Calculated properties

* reaction Ru(EtCp)(dmpd)* + O* → Ru(EtCp)* + CH3C(CH2)CHC(CH3)CH2O* on Ru(10-11), dmpd: 2,4-dimethylpentadienyl: harmonic transition-state theory on r2SCAN+rVV10//rev-vdW-DF2 (remark: the same calculation in rev-vdW-DF2 missed its lab check on barriers; only an estimate, as no saddle converged) log10 of the forward rate constant in s⁻¹ (200 °C, per site at unit coverages) 6.2, log10 of the forward rate constant in s⁻¹ (300 °C, per site at unit coverages) 7.4, log10 of the forward rate constant in s⁻¹ (400 °C, per site at unit coverages) 8.2, log10 of the backward rate constant in s⁻¹ (300 °C, per site at unit coverages) -13.1
* HfZrO₄ (Pc), (N_{O} + Ti_{Hf}) complex, polar orthorhombic phase, Hf and Zr in alternate (001) planes, charge +1, on the O site with 2 Hf at 2.04 to 2.14 Å and 1 Zr at 2.17 Å, atom: N with 1 O at 1.51 Å, 1 Ti at 2.09 Å, 1 Hf at 2.18 Å and 1 Zr at 2.32 Å, part of the defect: r2SCAN ΔSCF (remark: such values missed their lab check) core-level N 1s binding-energy shift (relative to N on O's site at charge -1) 2.75 eV, initial-state part of the N 1s shift (relative to N on O's site at charge -1) 2.63 eV, final-state (screening) part of the N 1s shift (relative to N on O's site at charge -1) 0.12 eV
* beta-SiC, Crᵢ center, charge state +1, 5 unpaired electrons, free-carrier scattering neglected, defect concentration 1 × 10²⁰ cm⁻³: HSE06 (partly with r2SCAN force constants) + T-matrix and Boltzmann transport (remark: the same calculation in r2SCAN missed its lab check on dopants that give free carriers; the defect's scattering is probably a little low; leaves out scattering by the defect's spin or reorientation; may not be converged in the phonon mesh) lattice thermal conductivity at 200 K 331 W/(m K), lattice thermal conductivity at 400 K 178 W/(m K), lattice thermal conductivity at 600 K 127 W/(m K)
* substrate-free ZrO₂ film with a thickness of 6 cation layers, cut parallel to the (011) plane of the polar Pca21 crystal, polar axis: c, adsorbates: none: HSE06 on r2SCAN+rVV10 geometries (remark: not checked against measurements; includes the effect of the field from its faces' net charge; it may have no barrier to the lower form; only metastable) excess energy per surface area (mean of both faces, relative to the crystal) 1.646 J/m², energy relative to the bulk monoclinic (P21/c) phase 710.4 meV per cation
* bare Ta(110), ordered monolayer of the carboxylic acid C8H8O2 (R-COOH → RCOO* + ½ H2, R = benzyl), 5.21 molecules per nm², 2 per cell: BEEF-vdW on rev-vdW-DF2 geometries (remark: not checked against measurements) work function of the uncoated surface 5.01 eV
* amorphous Al₂O₃ on an amorphous InGaZn₄O₇ substrate, added N atom (bonded to 4 Al at 1.84 to 1.86 Å; 2.1 Å into the amorphous Al2O3 from the interface) at an O vacancy with 2 N in place of 2 O beside it (charge 0; 0.7 Å into the amorphous Al2O3 from the interface) in a stack: HSE06 ΔSCF (remark: atoms' shifts narrowly missed their lab check; one small model of the interface; includes a wider rearrangement of the stack; atoms move off their sites) core-level N 1s binding energy (on a scale that puts the mean O 1s line of the amorphous Al2O3 at 531 eV, calibrated to one measured line of each element) 396.56 eV
* bare C54-TiSi2(001), surface Ti atom (bonded to 8 Si, and to C and Ru of the adsorbate; level with the adsorbate-free surface's top heavy atom; one of 2 alike) beside intact adsorbed RuCp2, coverage 0.64 per nm²: r2SCAN ΔSCF on r2SCAN+rVV10 geometries (remark: its lab check passed, but had no case like this; the thin slab distorts; the surface is metastable, as it has a lower form; partly dissociated, with a bond stretched by over 18%; a bond of the surface opens) core-level Ti 2p3/2 binding-energy shift (relative to the substrate's own line) 0.64 eV, initial-state part of the Ti 2p3/2 shift (relative to the substrate's own line) 0.89 eV, final-state (screening) part of the Ti 2p3/2 shift (relative to the substrate's own line) -0.25 eV
* WSi₂ (I4/mmm), nitrogen trapped by the tungsten vacancy, nitrogen absorbed from gaseous N₂ at a site bordered by 4 Si, counting the cost of creating the vacancy by moving one W to its elemental phase: DFT-r2SCAN (remark: not checked against measurements; vacancy energies converge slowly with the cell's size in this crystal) solution energy (without zero-point energy) 3.77 eV, solution energy (with zero-point energy) 3.80 eV
* low-density amorphous InGaZnO₄ (4.75 g/cm³), O atom (neighbours In at 2.00 Å (which has 5 O), In at 2.07 Å (6 O), In at 2.09 Å (5 O)), defect-free quenched configuration #5, spectral broadening 1 eV, measured ZnO peak used as the energy calibration standard: LAK with a full core hole on r2SCAN geometries (remark: such values missed their lab check; a learned potential made the glass) onset of the O K-edge absorption (where the cross-section reaches 0.25 Mb) 531.53 eV, centroid of the O K-edge absorption (over 528 to 548 eV) 538.50 eV, peak energy of the O K-edge absorption (1st of 2 peaks) 534.1 eV, peak energy of the O K-edge absorption (2nd of 2 peaks) 540.1 eV
* H-terminated Si(100)-(2×1) (one H per dimer atom), etch step (*Si)2(*SiH)SiH + HCl(g) → (*Si)2SiHCl + *SiH2 (HCl breaking the Si-Si dimer bond; biaxially strained by +2%), simulation cell of 1.23 nm²: HSE06-D3(BJ)//r2SCAN+rVV10 with a CCSD(T) cluster correction (remark: not checked against measurements) adsorption energy before reaction (negative if bound) -0.20 eV
* a shorted capacitor of wurtzite Al0.67Sc0.33N (0001) between Ir(111) electrodes, 8 cation planes thick, ordered alloy with zigzag chains of the rarer cation, fcc Ir strained to fit the film, abrupt single-domain model, polarized from bottom to top, with one N vacancy in the outermost layer at the top interface, one per 55 Å², neutral cell, planes counted from the interface that the polarization points away from: r2SCAN+rVV10 (remark: not checked against measurements) density of states at the Fermi level in cation plane 1 0.039 per eV per cation, density of states at the Fermi level in cation plane 2 0.0031 per eV per cation, density of states at the Fermi level in cation plane 3 0.00061 per eV per cation, density of states at the Fermi level in cation plane 4 9.5e-05 per eV per cation, density of states at the Fermi level in cation plane 5 0.00017 per eV per cation, density of states at the Fermi level in cation plane 6 0.00049 per eV per cation
* Ta₂AlC (P6₃/mmc), vacancy-mediated migration of Au, occupying the Al lattice site, associated with a missing Al atom: RPBE on r2SCAN geometries (remark: the same calculation in r2SCAN missed its lab check; diffusion in real samples may be far faster) activation energy of diffusion with equilibrium vacancies (against bulk Al) 3.41 eV
* InP (F4̄3m), Cu_In at the In core of the 90° Shockley partial dislocation, Burgers vector 1/6⟨112⟩, line along ⟨110⟩, glide plane (111), core structure: glide set, with the double-period reconstruction, one defect per 16.7 Å of line: DFT-r2SCAN (remark: not checked against measurements) transition level above the bulk valence band (+2/0, at the core) 0.61 eV, transition level above the bulk valence band (0/-1, in the bulk) 0.20 eV, transition level above the bulk valence band (-1/-2, in the bulk) 0.51 eV
* Be-doped antipolar orthorhombic Pbca ZrO₂ with 3.12% Be on the cation sites and 1.56% charge-compensating O vacancies on the O sites, polar-phase (111) in-plane lattice, ε∥ = +2%, this phase in its lowest-energy epitaxial orientation, single quasirandom Zr₃₁BeO₆₃ supercell: DFT (LDA) (remark: not checked against measurements) energy relative to the polar Pca21 film 11.0 meV per formula unit
* zinc-blende GaP (F-43m), Co migration by the interstitial mechanism, path: the lowest for long-range travel, charge +1: DFT-r2SCAN (remark: a rival form or path lies close; not checked against measurements) migration volume (positive if pressure raises the barrier) 5.0 Å³, slope of the migration barrier with tensile biaxial strain in the (001) plane (minimum over orientations) -38 meV/%, slope of the migration barrier with tensile biaxial strain in the (001) plane (maximum over orientations) -28 meV/%, slope of the migration barrier with tensile strain under uniaxial stress along [110] (minimum over orientations) -25 meV/%, slope of the migration barrier with tensile strain under uniaxial stress along [110] (maximum over orientations) -11 meV/%
* α-cristobalite SiO₂(101) surface with 4.9 single silanol groups/nm², reaction O-Si(SiCl3)Cl2* + H2O + NH3 → O-Si(SiCl3)Cl(OH)* + NH3·HCl (co-reactant's ligand exchange; following O-H* + Si2Cl6 → O-Si(SiCl3)Cl2* + HCl; the grafted Si is bonded to one O of the surface; SiCl3 = trichlorosilyl), in-plane supercell area of 1.63 nm²: r2SCAN+rVV10 (remark: charges from the smooth valence density) Bader charge of the reacting Si atom at the transition state 2.64 e, Bader charge of the reacting Cl atom at the transition state -0.74 e, Bader charge of the reacting O atom at the transition state -1.35 e, Bader charge of the reacting H atom at the transition state 0.67 e, Bader charge of the reacting N atom at the transition state -1.28 e
* reaction Ir(CH2CHCH2)(CO)3(g) + 7/2 H2(g) → Ir(s) + 3 CO(g) + 3 CH4(g): r2SCAN+rVV10//rev-vdW-DF2 (remark: this method missed its lab check, putting depositions too far uphill) electronic reaction energy -1.68 eV, reaction free energy with each gas at 1 bar (200 °C) -2.49 eV, reaction free energy with each gas at 1 bar (300 °C) -2.73 eV, reaction free energy with each gas at 1 bar (400 °C) -2.95 eV
* diamond(111), with one H on each top C atom, recoil ejection of C from the surface, kick along the outward normal to the C atom, which has 4 C-C bonds to the surface and lies 1.59 Å below the highest atom, 0.88 nm² cell at 0 K: r2SCAN molecular dynamics (remark: this method missed its lab check on differences between elements' cohesive energies) threshold recoil energy 25.0 eV, ratio of the threshold recoil energy to the frozen-atom removal energy 1.65
* interstitial H in amorphous In-Ge-O with an In/Ge atomic ratio of 5/1, model 3 (155 atoms/cell), Fermi level at EC, reservoir ½H₂: DFT-HSE06 (remark: a learned potential made the glass; not checked against measurements) formation energy at the most stable site (charge +1) -1.23 eV, formation energy at the most stable site (charge -1, counting only the hydride at -1) 1.01 eV, formation energy at the most stable site (charge -1, as a hydroxyl beside two trapped electrons) 0.18 eV
* GaN (P63mc), interstitial O at the threading screw (c-type) dislocation, Burgers vector [0001], line along [0001], lowest core structure found, one defect per 10.4 Å of line: HSE06 on r2SCAN geometries (remark: the same calculation in r2SCAN missed its lab check in Si; the core shifts or is rebuilt, so it depends on the defects' spacing) binding energy to the dislocation (positive if they attract, Fermi level 1.36 eV above the valence band) 4.22 eV, binding energy to the dislocation (positive if they attract, Fermi level 3.07 eV above the valence band) 3.48 eV
* pristine bixbyite-type Y₂O₃(111), surface Y atom (bonded to 5 O, and to 2 O of the adsorbate; 1.1 Å below the adsorbate-free surface's top heavy atom) beside reacted acetylacetone (enol) (split into C5H7O2 (on Y) and H (on O)), surface coverage 0.52 nm⁻²: r2SCAN ΔSCF on r2SCAN+rVV10 geometries (remark: its lab check passed, but had no case like this; its calibration, in a metal, may not carry over; other products may be lower; less sure for a transition metal in a compound) core-level Y 3d5/2 binding energy (from the vacuum level of the adsorbate-free surface, calibrated to one measured line) 161.10 eV
* amorphous In-Zn-O with In:Zn = 5:1, O atom (bonded to 4 In at 2.11 to 2.36 Å), no defects, quench #3: LAK on r2SCAN geometries (remark: such values missed their lab check; a learned potential made the glass) quadrupole coupling C_Q of ¹⁷O 1.70 MHz
* surface step Ni(CH₂CHCH₂)(ads) → Ni(ads) + CH₂CHCH₂(ads) on Ni₂Al₃(101̄1) with Al termination: optB88-vdW//rev-vdW-DF2 (remark: the same calculation in rev-vdW-DF2 missed its lab check) activation barrier from the adsorbed reactant 0.74 eV
* aqueous reaction of H₃PO₄ plus H₃O⁺ with B(OH)₂-OSi(OH)₃ (a cluster representing borosilicate glass) that breaks the B-O bond, 1 M pre-complexed etchant, +3 explicit H2O, associative route: ωB97M-V/C-PCM//B3LYP-D4 (remark: this method missed its lab check) Gibbs energy of the reactant complex relative to the separated reactants (25 °C) 19.7 kJ/mol, Gibbs energy of the first transition state relative to the separated reactants (B-O forms, 25 °C) 57.3 kJ/mol, Gibbs energy of the first intermediate relative to the separated reactants (adduct, 25 °C) 57.4 kJ/mol, Gibbs energy of the second intermediate relative to the separated reactants (adduct, 25 °C) 73.4 kJ/mol, Gibbs energy of the product complex relative to the separated reactants (25 °C) 47.6 kJ/mol
* alpha-Al₂O₃ (R3̄c), (C_{Al} + F_{O}) complex, charge +1, spin 1/2, about C1 symmetry, nucleus: Al with 6 O at 1.76 to 2.17 Å, 3.14 Å from the atom with the most spin: r2SCAN on HSE06 geometries (remark: the isotropic part lacks core polarization) isotropic ²⁷Al hyperfine coupling a 14.2 MHz, axial ²⁷Al hyperfine coupling b (A∥ = a + 2b) 1.38 MHz
* gaseous Zr(GeH3)Cl3, name: trichloro(germyl)zirconium: binary-encounter-Bethe (BEB) theory on G0W0 levels//ωB97X-D3(BJ) (remark: not checked against measurements) peak total electron-impact ionization cross section 19.3 Å², electron energy at the peak of the ionization cross section 66 eV
* a single W adatom on Ti(0001): r2SCAN+rVV10 (remark: this method missed its lab check on barriers; functionals disagree on its spin) hopping diffusion barrier in the easiest direction 0.092 eV, barrier for exchange with a surface atom 1.117 eV
* Ge, (C_{Ge} + V_{Ge}) complex, at the measured lattice, charge -3, spin 1/2, about Cs symmetry, nucleus: Ge with 4 Ge at 2.45 to 2.46 Å, 5.8 Å from the atom with the most spin, mean of 2 alike: DFT-HSE06 net spin on the atom (in its Voronoi cell) 0.015 electrons, net s spin on the atom (in its PAW sphere) 0.001 electrons, net p spin on the atom (in its PAW sphere) 0.009 electrons
* rutile TiO₂, clean (110) surface, ordered monolayer of the thiol C11H24OS (R-SH → RS* + H*, R = 11-hydroxyundecyl, H* on a surface anion), areal density 2.61 nm⁻², 1-molecule supercell: optB88-vdW on rev-vdW-DF2 geometries (remark: not checked against measurements; sensitive to the slab's thickness) reaction energy per molecule (from the uncoated surface and the gas, negative if favourable) -2.20 eV
* bare (111)-oriented gold surface, ordered monolayer of the phosphonic acid C2H7O3P (R-PO(OH)2 → RPO3H* + ½ H2, R = ethyl), areal density 3.92 nm⁻², 2-molecule supercell: optB88-vdW on rev-vdW-DF2 geometries (remark: not checked against measurements; noisy by about 0.05 eV; without the herringbone reconstruction) work function of the uncoated surface 5.50 eV
* A-type La₂O₃, (Sr_{La} + Hᵢ) complex, q = -1, S = 1/2, approximate Cs symmetry: DD-PBE0 on HSE06 geometries (remark: this charge is never the stable one) net spin on all the H atoms 0.65 electrons, net spin on all the La atoms 0.01 electrons, net spin on all the O atoms 0.35 electrons, net spin on all the Sr atoms 0.00 electrons
* GaAs, (C_{As} + Ga_{As}) complex, charge +1, atom: C with 4 Ga at 2.00 to 2.05 Å, part of the defect: HSE06 ΔSCF on r2SCAN geometries (remark: such values missed their lab check; the ground state's spin is unsure; one k-point can split like atoms by about 0.3 eV) core-level C 1s binding-energy shift (relative to C on As's site at charge -1) 0.36 eV